crystal; system; functional; remark; result
GaN (gallium nitride); B(Ga)–Be(i) center, charge +2, Cs symmetry, local vibrational mode: the 6th highest of 13, mostly of atoms other than the defect's B and Be, in a phonon gap; r2SCAN; -; "fraction of the mode's kinetic energy on one N atom 1.46 Å from the defect B atom 0.26; fraction of the mode's kinetic energy on one N atom 1.64 Å from the defect Be atom 0.25; fraction of the mode's kinetic energy on one N atom 1.80 Å from the defect Be atom 0.13; fraction of the mode's kinetic energy on one N atom 1.56 Å from the defect B atom 0.06; fraction of the mode's kinetic energy on one N atom 1.55 Å from the defect B atom 0.04; fraction of the mode's kinetic energy on a Ga atom 2.29 Å from the defect's Be atom 0.03"
gas-phase addition WO2Cl2 + SiCl(CH3)3 → WO(Si(CH3)3(O))Cl3; -; PBE0-D3(BJ)//ωB97X-D3(BJ); not checked against measurements; ΔH of reaction at 298 K -71.6 kJ/mol
Rh(CH2CHCH2)(CO) + CH3OH → RhH(CH2CHCH2)(CH3O)(CO) (gas phase, oxidative addition); -; transition-state theory with Eckart tunneling on PBE0-D3(BJ)//ωB97X-D3(BJ); "the same calculation in ωB97M-V missed its lab check on rates; may be far slower at low pressure"; "log10 of the high-pressure-limit rate constant (cm³ molecule⁻¹ s⁻¹) at 100 °C -20.8; log10 of the high-pressure-limit rate constant (cm³ molecule⁻¹ s⁻¹) at 200 °C -19.5; log10 of the high-pressure-limit rate constant (cm³ molecule⁻¹ s⁻¹) at 300 °C -18.7; log10 of the high-pressure-limit rate constant (cm³ molecule⁻¹ s⁻¹) at 400 °C -18.0"
a-In-Zn-O (cation ratio In:Zn = 1:3); "O atom (neighbours Zn at 1.94 Å (which has 4 O), Zn at 1.98 Å (4 O), In at 2.14 Å (5 O), In at 2.49 Å (6 O); 2.4 Å from the defect) at interstitial H (charge -1; as H on metal; nearest metals Zn at 1.7 Å, In at 1.9 Å, Zn at 2.2 Å, In at 2.5 Å and Zn at 2.9 Å)"; r²SCAN ΔSCF; "not checked against measurements; a learned potential made the glass; usually not the lowest form at this charge; without the cell's charged background, about 0.2 eV higher per unit of positive charge"; O 1s binding energy relative to the average for oxygen in the defect-free film -0.50 eV